Compound & Space group & Case & Method & Remark & Result & observed \\
\hline
orthorhombic MgHfPt₂Bi₂ & Fdd2, #43 & Zr(Hf) defect, site fraction 1/4 & HSE06 hybrid DFT & doubtful: it includes the strain energy of another functional's geometry & substitutional energy -0.25 eV & - \\
antiperovskite La₃InN & - & C(N) defect, 12.5% C substitution & r2SCAN meta-GGA & - & cell parameter a 5.152 Å; mean distance between the dopant and its 6 nearest neighbours 2.586 Å; change in average atomic volume 0.842 % & - \\
monoclinic CsHf₂Br₉ & P2/c, #13 & - & DD-PBE0 & - & calculated widest band gap in the vicinity of the Fermi level 5.663 eV; calculated HOMO-LUMO gap 5.663 eV & - \\
orthorhombic V₁₁Fe & Immm, #71 & - & SevenNet-l3i5 (machine-learned potential) & - & B_0 164 GPa & - \\
trigonal Hf₂Mo₂C₃Si & P3m1, #156 & - & r2SCAN meta-GGA & - & DOS within ~0.4 eV of E_F 0.409 states/eV per atom & - \\
cubic bismuth orthosilicate & I-43d, #220 & Cr(Si) defect, site fraction 1/6 & HSE06 hybrid DFT & doubtful: it includes the strain energy of another functional's geometry & substitutional energy 3.68 eV & - \\
SrSn₂Se₃ & - & thin film exposing the (010) face, about 11 Å thick, orientation given in the ordered crystal's axes, with sulfur in place of the outermost selenium & DFT (PBEsol) & - & calculated minimum vertical band gap 0.968 eV & - \\
rhombohedral neptunyl difluoride & R-3m, #166 & - & HSE06+D3(BJ) & - & calculated electronic band gap 3.58 eV & - \\
orthorhombic WSnS₃Se & Pmm2, #25 & Ga(Sn) defect (next to 6 S), 25% Ga substitution & DFT-LDA & - & DOS within ~0.4 eV of E_F 0.384 states/eV per atom & - \\
Rb2PdF3Cl & Amm2 & (110) surface, 3.5 Å film & PET-MAD-S 1.6 (machine-learned potential) & - & surface formation energy 0.21 J/m2 & - \\
Zr4CrZn3 & P4/mmm & - & r2SCAN meta-GGA & - & ΔE_f -0.16 eV/atom & - \\
orthorhombic Sr₂Au₂Bi(1 1 0) surface & Cmmm, #65 & 9.0 Å thick film & optB88-vdW & - & DOS within ~0.2 eV of E_F 0.371 states/eV per atom & - \\
hexagonal LaRu & P6₃/mmc, #194 & neutral Cᵢ defect, 32 atoms/cell & TM & doubtful & DOS within ~0.4 eV of E_F 0.629 states/eV per atom & - \\
rhombohedral MgSnIn₄S₈ & R3m, #160 & neutral V(S) defect (next to 2 In, 1 Mg and 1 Sn), 28 atoms/cell & r2SCAN meta-GGA & - & mean outward NN displacement Δr around the defect 0.421 Å; maximum host-atom displacement 1.607 Å & - \\
orthorhombic HfZrNb₃MoN₆ & Amm2, #38 & - & r2SCAN meta-GGA & - & V/N 10.9 Å^3/atom & - \\
SrLaCoH6 & F-43m & - & PBEsol+SOC & - & net magnetic moment μ 0.06 μ_B/atom & - \\
Ti6PdIn & Pm-3 & Pt substituting for Pd, 1 in 4 & r²SCAN+rVV10 & - & substitutional energy -1.37 eV & - \\
orthorhombic CuZnRhO₄ & Imma, #74 & Au(Zn) defect, site fraction 1/4 & LAK & doubtful: it includes the strain energy of another functional's geometry & substitutional energy 4.08 eV & - \\
C15 Laves phase TaV₂ & - & Ga(V) defect, site fraction 1/16 & r2SCAN meta-GGA & - & substitutional energy -0.99 eV & - \\
tetragonal Ti₅GeSb₂(1 0 1) surface & I4/mcm, #140 & 11.5 Å thick film & DFT-LDA & doubtful: it includes the strain energy of another functional's geometry & surface formation energy 1.80 J/m2 & - \\
HfNbCSn & - & thin film exposing the (10-10) face, ~8 Å thick, outermost Sn replaced by Ge & DFT-LDA & - & E_vac − E_F 4.01 eV & - \\
tetragonal ordered Hf₀.₈Ti₀.₂C(1 0 0) surface & I4/m, #87 & 7.2 Å thick film & SG4 & - & DOS within ~0.2 eV of E_F 0.123 states/eV per atom & - \\
L10 FeNi(1 1 0) surface & - & 7.0 Å thick film & DFT-LDA & - & E_vac − E_F 4.55 eV & - \\
monoclinic Co₃NiB₄ & Cm, #8 & - & optPBE-vdW & - & DOS within ~0.4 eV of E_F 0.465 states/eV per atom; E_mix (ref. CoB and NiB, both Cmcm) -3.785 meV per atom & - \\
tetragonal La₂Sb & P4/nmm, #129 & neutral V(La) defect (5-fold site), 24 atoms/cell & TPSS & - & DOS within ~0.4 eV of E_F 1.157 states/eV per atom & - \\
orthorhombic ordered Ga₀.₅In₀.₅As(1 1 0) surface & Pmc2₁, #26 & 7.2 Å thick film & GW (G0W0 from r²SCAN) & - & calculated minimum vertical band gap 2.059 eV & bulk Ga0.5In0.5As (alloy, F-43m): band gap = 0.75 eV \\
orthorhombic NiPdGe₂ & Pmn2₁, #31 & - & r2SCAN meta-GGA & - & D_calc 8.707 g/cm^3; average nearest-neighbor distance ⟨d_NN⟩ 2.412 Å; average distance from Ni to its 10 nearest neighbors 2.652 Å; average distance from Pd to its 10 nearest neighbors 2.665 Å & - \\
monoclinic ZrTi₄NbN₆ & P2/m, #10 & neutral V(N) defect (site 2 of 4), 24-atom supercell, referenced to the pure elements & r2SCAN meta-GGA & doubtful & energy of formation 2.64 eV & - \\
rhombohedral Y₈NSe₃S₃ & R-3m, #166 & neutral V(S) defect, 30 atoms/cell & HSE06 hybrid DFT & - & DOS within ~0.4 eV of E_F 0.334 states/eV per atom & - \\
tetragonal BaCuAsS₄ & I-4, #82 & - & DFT (PBEsol) & doubtful & static dielectric constant κ 12.4 & - \\
monoclinic Ga₄AlP₄Sb(0 1 0) surface & Cm, #8 & 3.9 Å thick film & HSE06 hybrid DFT & - & VBM depth below vacuum 5.91 eV & - \\
YZr2Zn & P4mm & neutral Zr vacancy (next to 1 Y, 4 Zn and 8 Zr), 32-atom cell & r2SCAN meta-GGA & - & mean outward NN displacement Δr around the defect -0.070 Å; maximum host-atom displacement 0.419 Å & - \\